DFT results

## C (Fd-3m), As on C's site next to a vacancy of C, charge 0, spin 1/2, about C2h symmetry, nucleus: As with 6 C at 1.99 to 2.02 Å, part of the defect, 2.01 Å from the atom with the most spin
DD-PBE0 on HSE06 geometries results
quadrupole coupling eQVzz/h of ⁷⁵As: 58.7 MHz
net spin on the atom (in its Voronoi cell): -0.004 electrons

## diamond cubic elemental silicon (Fd3̄m), As–Pt defect pair (AsSi–PtSi), charge -1, spin 1, about C3v symmetry, nucleus: As with 3 Si at 2.37 Å and 1 Pt at 2.42 Å, part of the defect, 2.42 Å from the atom with the most spin
PBEsol on HSE06 geometries results
remark: the ground state is unsure; sensitive to the k-mesh
quadrupole coupling eQVzz/h of ⁷⁵As: -104 MHz
net spin on the atom (in its Voronoi cell): 0.028 electrons

## α-quartz silicon(IV) oxide (P3₂21), As–N defect pair (AsSi–NO), charge -1, spin 1/2, about C1 symmetry, nucleus: As with 1 N at 1.70 Å and 3 O at 1.80 to 1.95 Å, part of the defect and with the most spin
PBEsol on HSE06 geometries results
remark: this charge is never the stable one
quadrupole coupling eQVzz/h of ⁷⁵As: -184 MHz
net spin on the atom (in its Voronoi cell): 0.350 electrons

## zinc-blende gallium monoarsenide, As interstitial (Asᵢ), charge 0, spin 1/2, about Cs symmetry, nucleus: As with 3 Ga at 2.35 to 2.73 Å and 1 As at 2.38 Å, part of the defect and with the most spin
PBEsol on HSE06 geometries results
quadrupole coupling eQVzz/h of ⁷⁵As: -138 MHz
net spin on the atom (in its Voronoi cell): 0.339 electrons

## 4H-carborundum, As–vacancy defect pair (AsSi–VSi), 4H polytype, charge -1, spin 1, on the quasi-cubic site of Si and the quasi-cubic site of Si, about C1 symmetry, nucleus: As with 4 C at 1.82 to 1.95 Å, part of the defect, 4.88 Å from the atom with the most spin
HSE results
quadrupole coupling eQVzz/h of ⁷⁵As: -83.8 MHz
field-gradient asymmetry η: 0.10
net spin on the atom (in its Voronoi cell): 0.001 electrons
net d spin on the atom (in its PAW sphere): 0.001 electrons

## sapphire (aluminum(III) oxide), As replacing O (AsO), charge 0, spin 1/2, about C2 symmetry, nucleus: As with 4 Al at 2.15 to 2.28 Å, part of the defect and with the most spin
HSE results
quadrupole coupling eQVzz/h of ⁷⁵As: 353 MHz
field-gradient asymmetry η: 0.05
net spin on the atom (in its Voronoi cell): 0.595 electrons
net s spin on the atom (in its PAW sphere): 0.006 electrons
net p spin on the atom (in its PAW sphere): 0.376 electrons
net d spin on the atom (in its PAW sphere): 0.003 electrons

## m-zirconium(IV) oxide, As replacing O (AsO), charge +2, spin 1/2, on the O site with 3 Zr at a mean 2.09 Å, about C1 symmetry, nucleus: As with 1 O at 1.90 Å and 3 Zr at 2.58 to 2.86 Å, part of the defect and with the most spin
DD-PBE0 on HSE06 geometries results
remark: this charge is never the stable one
quadrupole coupling eQVzz/h of ⁷⁵As: -359 MHz
net spin on the atom (in its Voronoi cell): 0.509 electrons

## wurtzite gallium mononitride, As–vacancy defect pair (AsN–VN), charge 0, spin 1/2, about Cs symmetry, nucleus: As with 4 Ga at 2.27 to 2.31 Å, part of the defect, 3.56 Å from the atom with the most spin
DD-PBE0 on HSE06 geometries results
quadrupole coupling eQVzz/h of ⁷⁵As: 47.4 MHz
net spin on the atom (in its Voronoi cell): -0.004 electrons